## barium lanthanum gold telluride BaLaAuTe$_{3}$ (P2$_{1}$/m, #11), neutral vacant Ba site, pure-element reservoirs, 24-atom supercell
r²SCAN results
remark: doubtful: it includes the strain energy of another functional's geometry
defect formation enthalpy ΔH$_{f}$: 5.18 eV

## cubic TlMnCl$_{3}$, neutral vacant Tl site, pure-element reservoirs, 30-atom supercell
r2SCAN+rVV10 results
defect formation enthalpy ΔH$_{f}$: 2.85 eV

## indium gallium selenide In$_{5}$GaSe$_{6}$ (P3m1, #156), neutral antisite Ga on the In sublattice (site 4 of 5), pure-element reservoirs, 36-atom supercell
PBEsol+D3(BJ) results
remark: doubtful: it includes the strain energy of another functional's geometry
defect formation enthalpy ΔH$_{f}$: -0.02 eV

## orthorhombic AuLi7N2 (Cmmm), neutral vacancy on the lithium sublattice (V(Li)) (12-fold site), 40-atom simulation cell, with respect to the elemental phases
SevenNet-0 (machine-learned potential) results
defect formation enthalpy ΔH$_{f}$: 2.10 eV